Simulation summary

amorphous HfO2 with 6.7 OH per nm², then modified (added HF: 6.7 per nm²), recoil ejection of H2O from the surface, 0 K, 1.19 nm² cell, one trajectory, 1.017 eV kick of H$_2$O as one unit along the outward surface normal, not covalently bound, H outermost by r2SCAN molecular dynamics (remark: may be off, as the trajectory didn't conserve energy well; a learned potential made the glass) -> rise of the H2O (at 16.3 fs) 0.52 Å, rise of the H2O (at 34.3 fs) 1.01 Å, rise of the H2O (at 56.8 fs) 1.52 Å, rise of the H2O (at 82.3 fs) 2.01 Å, rise of the H2O (at 112.3 fs) 2.52 Å